Relaxed structures from a DFT study of these cases:
- an O vacancy with added H near the interface of Al2O3 on Ga-terminated GaAs(001)
- an O vacancy near the interface of Al2O3 on Ga-terminated GaAs(001)

They can include metastable forms and reference structures, such as a clean host or a free molecule. Learned potentials proposed many of the starting structures, and made any amorphous part.

A periodic cell (Al56As48Ga56H3O94, charge -1), relaxed in r2SCAN:
257
Lattice="11.3358 0 0 0 11.3358 0 -0.0466 0.1965 31.2178" pbc="T T T"
Ga 8.644 8.699 0.164
Ga 2.555 8.819 0.232
Ga 8.151 2.742 0.266
O 1.717 4.087 0.272
Ga 5.781 5.492 0.334
Ga 0.109 11.247 0.314
Ga 5.258 0.464 0.5
Ga 2.845 2.896 0.999
As 9.804 4.281 1.377
As 1.251 7.142 1.472
As 7.052 7.251 1.484
As 4.092 10.037 1.698
As 9.88 10.044 1.74
As 1.321 1.313 1.909
As 6.96 1.444 1.875
As 4.36 4.426 1.962
Ga 8.443 5.715 2.913
Ga 11.201 2.938 2.987
Ga 2.676 5.819 3.038
Ga 5.591 8.578 3.002
Ga 11.277 8.51 3.05
Ga 8.433 11.353 3.201
Ga 5.686 2.938 3.333
Ga 2.766 11.319 3.29
As 1.313 4.31 4.436
As 9.833 7.09 4.433
As 9.835 1.528 4.502
As 4.149 7.194 4.456
As 6.984 9.921 4.522
As 4.187 1.472 4.601
As 7.123 4.401 4.561
As 1.306 9.891 4.572
Ga 11.242 0.055 5.912
Ga 2.718 2.902 5.932
Ga 11.246 5.701 5.888
Ga 5.574 5.759 5.892
Ga 8.422 8.49 5.905
Ga 8.457 2.91 5.969
Ga 2.759 8.533 5.965
Ga 5.602 11.367 5.974
As 1.326 1.448 7.344
As 7.025 1.472 7.34
As 4.174 4.314 7.307
As 1.328 7.097 7.323
As 9.836 9.941 7.302
As 9.868 4.302 7.364
As 6.991 7.119 7.351
As 4.168 9.953 7.359
Ga 5.577 2.877 8.745
Ga 2.758 5.709 8.743
Ga 11.254 8.524 8.744
Ga 8.438 11.363 8.731
Ga 11.248 2.857 8.775
Ga 8.411 5.685 8.771
Ga 5.577 8.538 8.776
Ga 2.744 11.353 8.777
As 1.352 4.281 10.127
As 7.02 9.96 10.133
As 4.186 1.431 10.154
As 9.835 1.417 10.174
As 6.993 4.265 10.188
As 4.147 7.127 10.178
As 9.826 7.114 10.161
As 1.341 9.905 10.186
Ga 2.735 2.841 11.528
Ga 11.281 5.692 11.55
Ga 8.393 2.804 11.609
Ga 5.576 5.72 11.585
Ga 8.392 8.535 11.571
Ga 5.627 11.35 11.579
Ga 11.256 11.328 11.593
Ga 2.745 8.502 11.673
As 1.359 1.42 12.945
As 9.877 4.232 12.913
As 4.133 4.259 12.912
As 6.962 7.168 13.002
As 9.82 9.905 12.994
As 4.235 9.961 13.012
As 6.991 1.383 13.08
As 1.298 7.057 13.056
Ga 8.517 5.747 14.239
Ga 11.258 2.8 14.365
Ga 5.489 2.873 14.371
Ga 2.691 5.522 14.422
Ga 2.828 11.419 14.385
Ga 11.24 8.555 14.476
Ga 8.424 11.228 14.496
Ga 5.546 8.541 14.554
As 7.036 4.347 15.532
As 1.598 9.837 15.7
As 9.903 1.343 15.821
As 9.9 6.94 15.84
As 4.078 6.974 15.792
As 4.105 1.585 15.941
As 1.245 4.145 15.866
As 7.05 9.877 16.086
Ga 8.277 2.813 16.856
Ga 5.674 5.658 17.046
Ga 0.36 11.421 16.985
Ga 5.803 0.375 17.191
Ga 8.169 7.874 17.234
Ga 0.572 6.078 17.333
Ga 2.392 2.768 17.529
Ga 2.748 8.042 17.547
O 6.994 1.759 17.877
H 5.035 4.609 18.036
O 6.676 7.009 17.969
O 1.339 1.303 18.174
O 8.735 3.647 18.428
O 0.091 10.397 18.511
O 4.432 8.414 18.638
H 9.898 6.876 18.672
O 4.782 11.232 18.688
O 11.242 5.144 18.945
O 9.334 7.634 18.905
O 2.8 3.92 18.979
Al 1.103 9.03 19.065
Al 7.568 2.456 19.479
Al 5.823 7.614 19.526
Al 1.123 0.228 19.647
Al 10.028 3.923 19.666
O 2.303 10.2 19.69
Al 4.06 9.769 19.758
Al 4.369 4.081 20.046
Al 5.261 0.806 20.078
O 6.418 3.793 20.072
Al 1.369 4.771 20.091
O 4.896 6.019 20.183
O 6.968 0.771 20.3
O 1.884 6.639 20.277
O 9.113 2.396 20.389
O 0.32 3.196 20.364
O 7.26 6.949 20.506
O 6.12 9.344 20.46
Al 8.837 7.66 20.637
O 0.151 8.619 20.563
O 4.386 2.253 20.654
Al 7.205 5.215 20.819
O 10.916 11.389 20.773
O 9.04 5.007 20.852
Al 3.479 6.693 21.038
O 8.812 9.395 20.991
O 1.872 1.072 21.09
O 3.893 8.434 21.144
Al 7.384 10.52 21.183
O 4.367 11.049 21.205
O 3.062 4.678 21.281
Al 9.743 1.193 21.395
Al 0.579 7.087 21.429
Al 10.492 9.82 21.464
O 0.324 5.31 21.685
Al 3.461 1.191 21.788
Al 0.898 2.357 21.76
O 9.931 7.196 22.045
O 8.581 0.26 22.232
Al 5.058 9.311 22.217
Al 9.996 5.298 22.4
O 6.731 5.222 22.539
O 10.766 1.905 22.673
O 2.11 2.89 22.924
O 3.539 6.585 22.921
O 6.517 10.34 22.851
O 1.066 7.697 23.04
Al 2.938 4.572 23.063
O 6.038 7.9 23.061
O 10.774 9.736 23.246
O 6.672 2.147 23.261
O 9.02 3.904 23.319
Al 5.383 6.218 23.345
O 3.975 0.925 23.46
Al 7.232 3.826 23.515
O 3.736 9.462 23.581
O 4.591 4.414 23.652
Al 7.66 0.375 23.75
Al 10.662 7.683 23.814
Al 2.659 7.978 23.798
Al 9.836 2.519 24.043
O 10.617 5.883 24.034
Al 7.136 8.906 24.098
O 1.485 0.75 24.301
Al 5.332 1.675 24.28
Al 0.367 10.722 24.423
Al 3.07 10.951 24.442
O 1.983 4.562 24.617
O 8.245 10.239 24.605
Al 1.527 2.649 24.657
O 8.768 7.856 24.681
O 8.749 1.439 24.845
O 11.146 3.144 25.012
O 1.753 9.733 24.976
O 5.289 6.319 25.1
O 6.407 0.536 25.207
O 6.811 4.246 25.162
Al 4.995 4.493 25.428
Al 10.903 4.878 25.409
O 4.685 2.685 25.545
O 2.347 7.257 25.496
Al 9.476 9.419 25.518
O 11.016 8.222 25.563
O 6.107 8.993 25.634
O 10.617 10.811 25.807
O 3.971 11.43 25.938
Al 2.249 5.545 26.068
Al 1.33 8.532 26.217
O 9.399 5.169 26.334
Al 7.785 1.182 26.417
O 2.031 2.359 26.402
Al 5.852 7.372 26.353
Al 5.635 10.564 26.367
Al 8.962 7.127 26.502
Al 3.699 1.761 26.615
Al 7.607 4.604 26.713
O 3.75 4.906 26.679
O 0.621 5.311 26.783
O 7.339 6.538 26.821
O 7.924 2.814 27.043
O 8.869 8.94 27.104
Al 10.543 11.121 27.538
O 6.675 0.188 27.612
O 4.615 7.265 27.603
O 2.082 9.067 27.745
O 9.075 0.709 27.793
Al 0.861 2.332 27.791
O 6.053 4.557 27.8
O 4.819 9.872 27.846
O 0.701 0.587 28.021
O 10.676 3.193 28.004
O 9.944 6.951 28
Al 10.412 5.213 28.103
O 4.345 1.704 28.232
Al 4.512 5.568 28.284
Al 9.015 2.683 28.432
Al 3.734 8.573 28.384
O 11.002 9.732 28.502
O 8.631 4.543 28.755
Al 9.652 8.578 28.769
Al 4.826 11.341 28.778
Al 1.416 10.382 28.92
O 1.857 2.86 29.143
O 3.045 5.397 29.157
Al 7.69 11.473 29.215
Al 6.953 4.876 29.295
O 3.015 11.313 29.301
Al 3.132 1.738 29.55
O 0.103 5.371 29.594
O 5.691 6.054 29.742
O 8.417 9.857 29.713
Al 1.713 4.597 29.819
O 8.282 1.861 29.871
O 3.493 8.492 30.058
O 6.007 11.461 30.087
H 10.751 0.948 30.395
O 9.776 7.74 30.471
O 1.16 10.143 30.699
O 6.885 4.213 30.918
O 3.939 1.974 31.071
Ga 10.843 6.272 31.148

A periodic cell (Al56As48Ga56H3O94, charge -1), relaxed in r2SCAN:
257
Lattice="11.3358 0 0 0 11.3358 0 -0.0466 0.1965 31.2178" pbc="T T T"
Ga 8.663 8.707 0.17
Ga 2.572 8.83 0.238
Ga 8.162 2.757 0.276
O 1.738 4.103 0.262
Ga 5.793 5.514 0.337
Ga 0.128 11.264 0.318
Ga 5.269 0.48 0.5
Ga 2.865 2.913 0.991
As 9.819 4.299 1.384
As 1.264 7.158 1.475
As 7.067 7.272 1.488
As 4.106 10.058 1.702
As 9.897 10.064 1.741
As 1.34 1.338 1.91
As 6.968 1.462 1.881
As 4.372 4.446 1.962
Ga 8.462 5.742 2.92
Ga 11.223 2.967 2.993
Ga 2.695 5.845 3.043
Ga 5.613 8.607 3.005
Ga 11.298 8.536 3.054
Ga 8.452 0.043 3.203
Ga 5.703 2.966 3.338
Ga 2.785 11.347 3.294
As 1.331 4.346 4.445
As 9.852 7.123 4.439
As 9.853 1.56 4.501
As 4.171 7.224 4.455
As 7.003 9.954 4.528
As 4.204 1.503 4.607
As 7.141 4.432 4.564
As 1.327 9.921 4.578
Ga 11.263 0.094 5.912
Ga 2.739 2.939 5.938
Ga 11.269 5.745 5.901
Ga 5.597 5.798 5.895
Ga 8.447 8.529 5.912
Ga 5.625 0.07 5.982
Ga 8.481 2.947 5.971
Ga 2.791 8.569 5.968
As 1.343 1.49 7.346
As 7.047 1.516 7.346
As 4.196 4.357 7.309
As 1.358 7.148 7.334
As 9.857 9.989 7.306
As 9.89 4.341 7.368
As 7.014 7.16 7.354
As 4.193 9.992 7.368
Ga 8.462 0.076 8.741
Ga 5.601 2.927 8.749
Ga 11.296 8.598 8.749
Ga 2.767 0.067 8.778
Ga 11.271 2.901 8.784
Ga 2.779 5.746 8.752
Ga 8.438 5.733 8.773
Ga 5.609 8.583 8.786
As 4.204 1.483 10.15
As 1.381 4.311 10.141
As 9.883 7.164 10.134
As 7.054 10.008 10.145
As 9.855 1.47 10.188
As 7.017 4.317 10.191
As 4.16 7.179 10.176
As 1.356 9.999 10.218
Ga 11.317 5.748 11.544
Ga 8.48 8.589 11.545
Ga 2.756 2.867 11.558
Ga 8.413 2.857 11.621
Ga 5.584 5.768 11.578
Ga 5.637 11.405 11.57
Ga 11.283 0.099 11.659
Ga 2.762 8.565 11.673
As 4.143 4.305 12.914
As 9.906 4.302 12.904
As 7.017 7.231 12.917
As 4.236 10.033 13.003
As 9.879 9.954 13.02
As 6.995 1.438 13.073
As 1.371 1.532 13.065
As 1.326 7.109 13.054
Ga 8.487 5.781 14.186
Ga 5.477 2.914 14.381
Ga 2.757 5.62 14.435
Ga 5.652 8.627 14.443
Ga 11.31 3.038 14.482
Ga 11.28 8.573 14.516
Ga 8.459 11.31 14.47
Ga 2.808 11.406 14.457
As 7.06 4.357 15.518
As 4.26 7.066 15.642
As 9.94 1.44 15.782
As 9.799 7.001 15.799
As 1.633 9.797 15.84
As 4.06 1.634 15.946
As 1.265 4.464 16.05
As 7.069 9.963 16.028
Ga 8.271 2.819 16.856
Ga 5.726 5.726 16.989
Ga 0.294 11.433 16.957
Ga 5.767 0.39 17.155
Ga 8.159 8.014 17.278
Ga 2.919 7.872 17.55
Ga 2.306 2.748 17.558
Ga 0.167 6.386 17.641
O 6.978 1.752 17.854
H 5.001 4.731 17.983
O 6.703 7.059 17.955
O 1.258 1.238 18.196
O 8.702 3.649 18.435
O 11.124 10.39 18.428
O 4.486 8.422 18.613
O 4.769 11.204 18.642
Al 10.948 8.669 18.735
O 9.198 8.187 18.893
O 2.789 3.841 19.038
O 11.299 4.984 18.952
H 1.974 7.165 19.327
Al 7.545 2.413 19.461
Al 5.864 7.625 19.526
O 2.238 10.051 19.459
Al 1.077 11.311 19.591
Al 10.018 3.835 19.665
Al 3.915 9.734 19.686
Al 5.236 0.752 20.04
O 6.394 3.757 20.072
Al 4.384 4.039 20.058
Al 1.356 4.599 20.122
O 4.909 5.996 20.201
O 1.887 6.686 20.235
O 6.937 0.742 20.294
O 9.118 2.297 20.314
O 0.301 3.105 20.447
O 7.325 6.876 20.444
O 11.238 8.569 20.541
O 6.178 9.28 20.5
Al 8.81 7.75 20.607
O 4.364 2.198 20.657
Al 7.244 5.162 20.81
O 10.883 11.299 20.793
O 9.058 4.877 20.867
O 1.851 0.896 21.089
Al 3.522 6.66 21.077
O 3.88 8.398 21.104
Al 7.347 10.521 21.23
O 4.345 10.97 21.151
O 3.024 4.71 21.272
O 8.745 9.38 21.259
Al 9.73 1.146 21.383
Al 0.477 7.103 21.416
O 0.355 5.327 21.628
Al 10.43 9.807 21.593
Al 3.445 1.094 21.753
Al 0.896 2.178 21.775
O 9.884 7.116 22.049
Al 5.044 9.291 22.163
O 8.536 0.297 22.252
Al 10.01 5.248 22.382
O 6.752 5.195 22.532
O 10.751 1.807 22.694
O 2.092 2.842 22.895
O 3.527 6.576 22.925
O 6.462 10.35 22.875
O 1.037 7.703 22.997
O 6.032 7.88 23.035
Al 2.922 4.525 23.054
O 6.663 2.128 23.272
O 9.031 3.858 23.333
Al 5.395 6.197 23.33
O 10.761 9.713 23.332
O 3.975 0.871 23.427
Al 7.24 3.8 23.518
O 3.711 9.433 23.544
O 4.587 4.402 23.615
Al 7.641 0.371 23.775
Al 10.626 7.624 23.841
Al 2.632 7.963 23.783
Al 9.835 2.465 24.05
O 10.653 5.824 24.02
Al 7.111 8.907 24.066
O 1.495 0.722 24.306
Al 5.313 1.64 24.263
Al 3.076 10.914 24.428
Al 0.379 10.705 24.469
O 1.998 4.51 24.612
O 8.234 10.214 24.592
Al 1.53 2.618 24.652
O 8.789 7.827 24.677
O 8.74 1.414 24.875
O 11.147 3.102 25.01
O 1.76 9.701 24.989
O 5.292 6.296 25.082
O 6.397 0.528 25.223
O 6.798 4.218 25.162
Al 4.981 4.471 25.397
Al 10.888 4.832 25.415
O 4.645 2.665 25.505
O 2.331 7.22 25.475
Al 9.477 9.404 25.505
O 11.019 8.18 25.58
O 6.098 8.977 25.617
O 10.613 10.794 25.831
O 3.97 11.406 25.923
Al 2.246 5.511 26.059
Al 1.331 8.495 26.227
O 9.391 5.15 26.333
Al 5.849 7.354 26.335
Al 7.774 1.174 26.438
O 2.024 2.333 26.403
Al 5.635 10.544 26.367
Al 8.963 7.116 26.503
Al 3.692 1.736 26.604
Al 7.595 4.591 26.711
O 3.758 4.888 26.664
O 0.619 5.276 26.774
O 7.336 6.525 26.808
O 7.917 2.806 27.059
O 8.872 8.929 27.099
O 6.671 0.173 27.622
O 4.615 7.254 27.589
Al 10.534 11.105 27.56
O 2.085 9.044 27.749
O 9.069 0.699 27.812
Al 0.859 2.318 27.795
O 6.058 4.549 27.812
O 4.82 9.859 27.845
O 0.696 0.573 28.03
O 10.674 3.181 28.009
O 9.936 6.935 28.005
Al 10.406 5.199 28.111
O 4.352 1.694 28.215
Al 4.518 5.559 28.273
Al 9.012 2.679 28.445
Al 3.74 8.557 28.387
O 11.005 9.715 28.514
O 8.638 4.538 28.767
Al 9.652 8.565 28.771
Al 4.838 11.332 28.775
Al 1.422 10.371 28.922
O 1.863 2.856 29.138
O 3.039 5.402 29.128
Al 7.696 11.47 29.226
Al 6.96 4.881 29.302
O 3.024 11.31 29.294
Al 3.142 1.736 29.54
O 0.106 5.367 29.592
O 5.692 6.058 29.741
O 8.422 9.853 29.715
Al 1.719 4.597 29.807
O 8.284 1.862 29.886
O 3.505 8.493 30.063
O 6.013 11.461 30.091
H 10.77 0.964 30.398
O 9.785 7.739 30.474
O 1.173 10.153 30.704
O 6.898 4.232 30.93
O 3.951 1.986 31.058
Ga 10.858 6.275 31.15

A periodic cell (Al56As48Ga56H3O94, net moment 1 μB), relaxed in r2SCAN:
257
Lattice="11.3358 0 0 0 11.3358 0 -0.0466 0.1965 31.2178" pbc="T T T"
Ga 8.657 8.703 0.169
Ga 2.561 8.822 0.237
Ga 8.161 2.742 0.265
O 1.731 4.091 0.271
Ga 5.791 5.495 0.339
Ga 0.119 11.253 0.32
Ga 5.266 0.468 0.5
Ga 2.86 2.902 0.998
As 9.816 4.283 1.383
As 1.261 7.144 1.476
As 7.066 7.255 1.488
As 4.103 10.042 1.702
As 9.894 10.048 1.746
As 1.338 1.32 1.914
As 6.972 1.446 1.877
As 4.373 4.43 1.967
Ga 8.46 5.722 2.917
Ga 11.219 2.948 2.99
Ga 2.693 5.828 3.041
Ga 5.608 8.587 3.002
Ga 11.296 8.518 3.053
Ga 8.449 0.026 3.203
Ga 5.705 2.945 3.335
Ga 2.785 11.328 3.294
As 1.333 4.321 4.444
As 9.854 7.099 4.441
As 9.854 1.537 4.506
As 4.17 7.202 4.461
As 7.003 9.931 4.528
As 4.208 1.481 4.609
As 7.143 4.409 4.567
As 1.328 9.899 4.579
Ga 11.266 0.068 5.911
Ga 2.742 2.915 5.934
Ga 11.273 5.716 5.896
Ga 5.598 5.772 5.892
Ga 8.447 8.503 5.906
Ga 5.628 0.044 5.978
Ga 8.482 2.922 5.971
Ga 2.788 8.546 5.969
As 1.35 1.461 7.348
As 4.201 4.328 7.313
As 1.36 7.115 7.338
As 9.863 9.957 7.309
As 7.052 1.486 7.351
As 9.894 4.314 7.37
As 7.018 7.131 7.356
As 4.199 9.964 7.37
Ga 5.605 2.894 8.747
Ga 2.794 5.725 8.75
Ga 11.286 8.549 8.748
Ga 8.47 11.379 8.736
Ga 11.277 2.872 8.775
Ga 8.44 5.701 8.769
Ga 5.616 8.555 8.78
Ga 2.774 11.371 8.774
As 1.384 4.293 10.132
As 7.064 9.973 10.149
As 4.216 1.444 10.158
As 9.866 1.436 10.187
As 7.026 4.282 10.195
As 4.189 7.145 10.19
As 9.859 7.131 10.161
As 1.369 9.938 10.2
Ga 2.767 2.853 11.527
Ga 11.311 5.71 11.536
Ga 8.418 2.818 11.613
Ga 5.623 5.741 11.593
Ga 8.449 8.553 11.581
Ga 5.662 11.368 11.573
Ga 11.29 11.362 11.612
Ga 2.783 8.53 11.665
As 4.174 4.268 12.905
As 9.911 4.256 12.912
As 1.391 1.459 12.982
As 1.33 7.076 13.044
As 7.018 7.191 13.019
As 9.875 9.924 13.023
As 4.271 9.985 13.014
As 7.019 1.396 13.09
Ga 8.55 5.741 14.249
Ga 2.879 0.11 14.393
Ga 11.267 2.844 14.384
Ga 5.52 2.891 14.375
Ga 2.742 5.557 14.379
Ga -0.017 8.578 14.486
Ga 5.588 8.568 14.544
Ga 8.456 11.249 14.5
As 7.067 4.357 15.543
As 1.67 9.865 15.736
As 9.931 1.365 15.829
As 4.125 6.98 15.757
As 9.901 7.01 15.85
As 1.329 4.18 15.871
As 4.13 1.611 15.954
As 7.07 9.903 16.095
Ga 8.286 2.81 16.868
Ga 5.69 5.664 17.042
Ga 0.362 11.42 16.983
Ga 5.803 0.38 17.212
Ga 0.419 5.984 17.282
Ga 8.154 7.917 17.275
Ga 2.781 8.036 17.492
Ga 2.411 2.746 17.558
O 7.005 1.756 17.874
H 5.028 4.618 18.009
O 6.646 7.047 17.967
O 1.338 1.284 18.182
O 8.722 3.667 18.43
O 0.059 10.365 18.484
O 4.359 8.425 18.606
H 9.819 6.825 18.705
O 4.75 11.249 18.689
O 11.225 5.151 18.919
O 9.308 7.622 18.926
O 2.79 3.927 18.982
Al 1.028 8.974 19.054
Al 7.541 2.452 19.485
Al 5.774 7.617 19.528
Al 1.1 0.184 19.64
O 2.267 10.13 19.636
Al 10.005 3.914 19.675
Al 4.04 9.774 19.762
Al 5.215 0.816 20.094
O 6.389 3.794 20.064
Al 4.347 4.087 20.058
Al 1.355 4.78 20.101
O 4.848 6.018 20.159
O 6.925 0.78 20.299
O 0.307 3.206 20.346
O 1.852 6.661 20.27
O 9.094 2.388 20.377
O 6.082 9.35 20.411
O 7.217 6.939 20.503
O 0.1 8.609 20.563
O 4.348 2.265 20.672
Al 8.793 7.65 20.659
O 10.884 11.369 20.748
O 9.02 5.007 20.843
Al 7.187 5.206 20.82
Al 3.447 6.69 21.045
O 8.769 9.385 20.99
O 1.842 1.044 21.069
O 3.896 8.422 21.124
Al 7.347 10.519 21.171
O 4.313 11.05 21.198
O 3.022 4.691 21.28
Al 9.721 1.18 21.383
Al 0.545 7.089 21.437
Al 10.447 9.815 21.473
Al 0.878 2.343 21.737
O 0.289 5.312 21.659
Al 3.415 1.206 21.811
O 9.894 7.187 22.056
O 8.556 0.25 22.215
Al 5.03 9.299 22.231
Al 9.971 5.289 22.405
O 6.716 5.212 22.535
O 10.749 1.898 22.65
O 6.488 10.332 22.831
O 2.113 2.856 22.897
O 3.519 6.586 22.92
O 1.04 7.687 23.042
O 6.024 7.891 23.05
Al 2.929 4.557 23.065
O 10.756 9.732 23.242
O 6.655 2.134 23.256
O 9.002 3.89 23.305
Al 5.367 6.21 23.347
O 3.964 0.905 23.463
Al 7.213 3.813 23.515
O 4.582 4.41 23.642
O 3.712 9.445 23.575
Al 7.646 0.364 23.744
Al 10.634 7.665 23.828
Al 2.629 7.968 23.814
Al 9.823 2.506 24.031
O 10.608 5.863 24.029
Al 7.124 8.888 24.096
O 1.472 0.73 24.291
Al 5.322 1.654 24.283
Al 0.354 10.703 24.426
Al 3.057 10.934 24.448
O 1.976 4.534 24.607
O 8.235 10.221 24.581
Al 1.518 2.626 24.65
O 8.757 7.841 24.68
O 8.74 1.424 24.833
O 11.136 3.129 24.992
O 1.741 9.711 24.978
O 5.279 6.311 25.097
O 6.402 0.519 25.203
O 6.8 4.236 25.16
Al 4.987 4.481 25.426
Al 10.885 4.859 25.411
O 4.671 2.673 25.536
O 2.324 7.236 25.499
Al 9.459 9.411 25.522
O 11.001 8.211 25.566
O 6.097 8.982 25.627
O 10.603 10.801 25.806
O 3.964 11.417 25.936
Al 2.236 5.522 26.067
Al 1.313 8.516 26.231
O 9.385 5.161 26.33
Al 7.781 1.17 26.416
O 2.021 2.343 26.395
Al 5.842 7.362 26.354
Al 5.631 10.552 26.373
Al 8.95 7.115 26.509
Al 3.691 1.75 26.615
Al 7.597 4.592 26.715
O 3.742 4.892 26.672
O 0.609 5.291 26.776
O 7.327 6.527 26.821
O 7.919 2.803 27.035
O 8.854 8.928 27.105
Al 10.54 11.115 27.539
O 6.677 0.175 27.607
O 4.606 7.255 27.601
O 2.078 9.057 27.749
O 9.073 0.704 27.79
Al 0.857 2.324 27.793
O 6.042 4.545 27.8
O 4.814 9.863 27.848
O 0.698 0.578 28.021
O 10.67 3.185 27.999
O 9.937 6.941 28.002
Al 10.402 5.202 28.107
O 4.341 1.692 28.229
Al 4.502 5.559 28.282
Al 9.009 2.672 28.427
Al 3.73 8.561 28.388
O 10.999 9.721 28.495
O 8.62 4.533 28.745
Al 9.647 8.571 28.772
Al 4.815 11.328 28.786
Al 1.412 10.374 28.924
O 1.855 2.856 29.14
O 3.023 5.406 29.135
Al 7.687 11.467 29.215
Al 6.944 4.866 29.294
O 3.01 11.309 29.307
Al 3.131 1.735 29.551
O 0.094 5.36 29.597
O 5.679 6.04 29.744
O 8.42 9.854 29.715
Al 1.708 4.594 29.816
O 8.28 1.856 29.87
O 3.498 8.494 30.064
O 6.006 11.456 30.085
H 10.762 0.957 30.404
O 9.782 7.739 30.474
O 1.157 10.139 30.703
O 6.897 4.218 30.924
O 3.946 1.977 31.068
Ga 10.848 6.272 31.151
